1. amorphous oxide with a metal composition of In:Ga:Zn = 3:2:1, In atom (neighbours O at 2.09, 2.12, 2.15, 2.24, 2.28 and 2.30 Å; nearest metal Ga at 3.01 Å), no defects, quench #4: HSE06 ΔSCF on r2SCAN geometries (remark: not checked against measurements; a learned potential made the glass) core-level In 3d binding-energy shift (relative to its element's mean in the defect-free film) -0.14 eV
2. amorphous oxide with a metal composition of In:Ga:Zn = 2:1:3, In atom (with a share of the trapped electrons; neighbours O at 2.12, 2.28, 2.34, 2.38 and 2.43 Å; nearest metal Zn at 2.77 Å; 2.74 Å from the defect) at interstitial H (charge -1; as a hydroxyl; nearest metals Zn at 2.5 Å, In at 2.5 Å, Zn at 2.5 Å, Zn at 2.6 Å and In at 2.7 Å): HSE06 ΔSCF on r2SCAN geometries (remark: not checked against measurements; a learned potential made the glass; it may ionize in a larger cell; metals trap two of the electrons, and in HSE06 such forms are almost never as stable as charge +1; without the cell's charged background, about 0.2 eV higher per unit of positive charge) core-level In 3d binding-energy shift (relative to its element's mean in the defect-free film) -0.99 eV
3. a-InZnO (In:Zn = 2:1), In atom (neighbours O at 2.08, 2.08, 2.09, 2.21 and 2.25 Å; nearest metal In at 3.14 Å; 2.89 Å from the defect) at interstitial H (charge +1; as a hydroxyl; nearest metals Zn at 2.4 Å, In at 2.6 Å, Zn at 2.8 Å, In at 2.9 Å and In at 2.9 Å): r2SCAN ΔSCF (remark: not checked against measurements; a learned potential made the glass; without the cell's charged background, about 0.2 eV higher per unit of positive charge) core-level In 3d binding-energy shift (relative to its element's mean in the defect-free film) 0.24 eV
4. amorphous oxide with a metal composition of In:Ga:Zn = 1:1:4, In atom (with a share of the trapped electrons; neighbours O at 2.08, 2.09 and 2.12 Å; nearest metal In at 2.77 Å; 3.54 Å from the defect) at interstitial H (charge -1; as a hydroxyl; nearest metals Zn at 2.5 Å, Zn at 2.5 Å, In at 2.7 Å, Zn at 2.7 Å and Zn at 2.8 Å): r2SCAN ΔSCF (remark: not checked against measurements; a learned potential made the glass; metals trap two of the electrons, and in HSE06 such forms are almost never as stable as charge +1; includes a lasting rearrangement of the glass; without the cell's charged background, about 0.2 eV higher per unit of positive charge) core-level In 3d binding-energy shift (relative to its element's mean in the defect-free film) -0.21 eV
5. amorphous oxide with a metal composition of In:Ga:Zn = 1:4:1, In atom (with a share of the trapped electrons; neighbours O at 2.07, 2.18, 2.34 and 2.47 Å; nearest metal Ga at 2.64 Å; 1.81 Å from the defect) at an O vacancy (charge 0; the missing O was bonded to 1 In, 1 Ga and 1 Zn; nearest metals Ga at 1.5 Å, In at 1.8 Å, Zn at 2.5 Å, Ga at 3.3 Å and Ga at 3.5 Å): HSE06 ΔSCF on r2SCAN geometries (remark: not checked against measurements; a learned potential made the glass) core-level In 3d binding-energy shift (relative to its element's mean in the defect-free film) -0.57 eV
6. Al2O3 on In-terminated InP(001), In atom (bonded to 2 O at 2.09 to 2.25 Å and 2 P at 2.52 to 2.60 Å; 0.0 Å from the defect's centre; 0.6 Å into the InP from the interface) at an In dangling bond (backed by two P and one O) (charge +1; 0.6 Å into the InP from the interface) in a stack: HSE06 ΔSCF (remark: atoms' shifts narrowly missed their lab check; one small model of the interface; the defect has rebonded away from its first site) core-level In 3d binding-energy shift (relative to the mean line inside the InP without the defect) 0.70 eV
7. amorphous In-Ga oxide (In:Ga = 3:1), In atom (with a share of the trapped electrons; neighbours O at 2.14, 2.22, 2.24, 2.24 and 2.26 Å; nearest metal Ga at 3.15 Å; 1.98 Å from the defect) at an O vacancy (charge 0; the missing O was bonded to 3 In and 1 Ga; nearest metals Ga at 1.6 Å, In at 2.0 Å, In at 2.3 Å, In at 2.7 Å and Ga at 3.4 Å): HSE06 ΔSCF on r2SCAN geometries (remark: not checked against measurements; a learned potential made the glass; it may ionize in a larger cell) core-level In 3d binding-energy shift (relative to its element's mean in the defect-free film) -0.34 eV
8. amorphous In-Zn oxide (In:Zn = 1:3), In atom (neighbours O at 2.08, 2.10, 2.17 and 2.27 Å; H at 1.81 Å; nearest metal Zn at 3.22 Å; 1.81 Å from the defect) at an O vacancy holding two H (charge +2; as one H on metal and a hydroxyl; the missing O was bonded to 1 In and 3 Zn; nearest metals In at 1.9 Å, Zn at 2.2 Å, Zn at 2.2 Å, Zn at 2.3 Å and In at 3.3 Å): HSE06 ΔSCF on r2SCAN geometries (remark: not checked against measurements; a learned potential made the glass; without the cell's charged background, about 0.2 eV higher per unit of positive charge) core-level In 3d binding-energy shift (relative to its element's mean in the defect-free film) 0.34 eV